With r²SCAN, we obtain for Ru2ZrSb (space group I4/mmm) a crystal density of 10.24 g/cc, a decomposition energy (negative if stable) of 122 meV per atom, a cohesive energy per atom of 5.70 eV/atom and an electronic density of states at the Fermi level N(EF) of 0.30 per eV per atom.